Calculated properties

With r2SCAN+rVV10, we obtain for the etch step (*O)2Si(OH)2 + H2O(g) + H2O(g) → (*O)Si(OH)3 + *OH + H2O(g) (H2O breaking the Si-O back bond, with a second H2O as the proton's relay; once the site has reacted with 1 H2O) on amorphous SiO2 with a free OH density of 1.4 nm⁻² (at the Si atom initially coordinated to four O atoms at 1.61, 1.62, 1.63 and 1.63 Å, breaking the 1.63 Å bond, 1.45 nm² supercell) (remark: one patch of a glass that a learned potential made; one site of one small amorphous model; the surface is metastable, as it has a lower form) a length of the newly formed Si–O bond in the product of 1.63 Å and a length of the newly formed O–H bond in the product of 0.97 Å.